Simulation summary

BaCF [C2/m, No. 12] by PET-MAD-S 1.6 (machine-learned potential) (remark: without LO-TO splitting) → top optical phonon 1910 cm-1
Hg$_{2}$SSe [I-42d, No. 122] by DFT (r2SCAN) (remark: doubtful: two programs disagree under PBEsol) → volume 28 Å³/atom
Sn$_{7}$Ge$_{4}$Si [P3m1, No. 156] by DFT (r2SCAN) (remark: without LO-TO splitting) → top optical phonon 323 cm-1
SrNiAuCd [R3m, No. 160], +4.5% biaxial strain in the (11-20) plane, other dimensions held by DFT (LDA) → density of states within about 0.2 eV of the Fermi level 0.512 states/eV per atom, mean Fermi velocity 5.211 10⁵ m/s, energy relative to the unstrained cell 33.12 meV/atom, mean in-plane stress, positive in tension 4.921 GPa